elementary step IrF6* + Al* → IrF5* + AlF* on Ir(111)
functional: rev-vdW-DF2
remark: the barrier may be too low, as DFT didn't follow the whole path
Ir-F distance in the transition state (breaking bond): 2.57 Å
F-Al distance in the transition state (forming bond): 3.43 Å
magnitude of the transition state's imaginary frequency (rigid slab): 117 cm-1
net Bader charge on the adsorbate in the transition state: -0.06 e
zero-point correction to the forward barrier: -0.02 eV

reaction AlH(CH3)2* + IrF6* → AlH(CH3)2F* + IrF5* on the Al/Ir-terminated IrAl(110) surface
functional: rev-vdW-DF2
remark: the barrier may be far too high, as the path may not begin at the reactant's lowest pose; the saddle is mainly another motion than the bond's breaking; further bonds break past the saddle
Ir-F distance in the transition state (breaking bond): 1.93 Å
Al-F distance in the transition state (forming bond): 3.19 Å
magnitude of the transition state's imaginary frequency (rigid slab): 681 cm-1
net Bader charge on the adsorbate in the transition state: -1.79 e
zero-point correction to the forward barrier: -0.01 eV